r2SCAN+rVV10 shifted to the HSE06 gap run on RbCeCdTe3 (Cmcm) finished: long-wavelength limit of the optical refractive index n∞ = 2.36, electronic part of the relative permittivity (εel) = 5.55, RI at 589 nm = 2.50, long-wavelength birefringence = 0.098, birefringence at a wavelength of 589 nm = 0.127, E_onset (direct absorption, α = 1/μm) = 3.26 eV
r2SCAN+rVV10 shifted to the HSE06 gap run on Ba2YInSe5 (Cmc21) finished: na(589 nm) = 2.75, b-axis refractive index at 589 nm = 2.67, refractive index for 589 nm light polarised parallel to the c-axis = 2.73
r2SCAN+rVV10 run on Rb2SnI5 (Cm) finished: heat of formation = -1.01 eV/atom
r2SCAN+rVV10 run on KCeAuS3 (Cmcm) finished: heat of formation = -1.46 eV/atom
r2SCAN run on ScPt8 (I4/mmm) finished: mean Sc Bader volume = 8.8 Å³, mean Pt Bader volume = 16.3 Å³
r2SCAN+rVV10 run on C28H12F4I2N2 (P-1) finished: 5p orbital population per I atom (occupied states) = 4.8, centroid of the occupied I 5p PDOS (E_VBM = 0) = -1.66 eV, 2p orbital population per F atom (occupied states) = 5.2, centroid of the occupied F 2p PDOS (E_VBM = 0) = -6.41 eV
r2SCAN+rVV10 run on AgTe2Se (I4/mmm) finished: Im ε_inter at ħω = 0.5 eV = 131, Im ε_inter at ħω = 0.75 eV = 73, Im ε_inter at ħω = 1 eV = 35, Im ε_inter at ħω = 1.25 eV = 17, Im ε_inter at ħω = 1.5 eV = 9.1, Im ε_inter at ħω = 2 eV = 4.4
r2SCAN+U run on VSbO2 (C2/m) finished: local magnetic moment on V = 1.70 μB